We ran r2SCAN on the (201) surface of Hf3N4 [Pnma] (remark: may be polar) and found that its surface energy γ is 1.7 J m⁻².
We ran r2SCAN on the (10-11) NdCo3Si2 surface [P6/mmm, #191] (no spin) and found that its surface energy γ is 2.0 J m⁻².